Simulation summary

Crystal, Space group, System, Functional, Result
orthorhombic NbW3, Immm, -, PBEsol+DMFT, calculated band-gap energy 0.0 eV
cubic Ag3NbS4, P-43m, "Cd dopant on an Ag site, 1-in-12 replacement", PET-OMat-S (machine-learned potential), substitution energy -0.1 eV